Calculated properties

| Formula | Symmetry | Case | Functional | Surface energy [J/m2] |
|---|---|---|---|---|
| HgCd2MgTe4(11-20) slab | R3m, no. 160 | slab thickness = 6.9 Å | PET-OMat-S (machine-learned potential) | 0.21 |